Simulation summary

When a Mo-on-Pd substitution (Mo_Pd) in hexagonal Pd₂Si (space group P6̄2m, no. 189) (most stable of the symmetry-inequivalent sites, chemical-potential limits from the pure elements or the onset of spontaneous vacancies, other compounds neglected) is calculated with r²SCAN (remark: not checked against measurements), the solution energy (Pd-rich, Mo from bulk Mo) is 1.74 eV and the solution energy (Si-rich, Mo from bulk Mo) is 0.70 eV.
When Ta in an interstitial position (Taᵢ) in tetragonal Nb₄N₃ (space group I4/mmm, no. 139) is calculated with RPBE on r2SCAN geometries (remark: not checked against measurements; it pushes an atom of Nb off its site), the solution energy (against bulk Ta) is 7.39 eV.
We ran optB86b-vdW on r2SCAN geometries on a Sc-on-Ni substitution (Sc_Ni) in cubic Ni₃Si (space group Pm3̄m, no. 221) (element-rich limits at μ_i = μ_i(pure element) or where a vacancy formation energy reaches zero, other compounds neglected) (remark: not checked against measurements) and found that its solution energy (Ni-rich, Sc from bulk Sc) is 0.24 eV and its solution energy (Si-rich, Sc from bulk Sc) is -0.36 eV.
We ran r²SCAN on Y on Nb's site in NbN (space group P-6m2) (remark: not checked against measurements) and found that its solution energy (against bulk Y and bulk Nb) is 1.35 eV.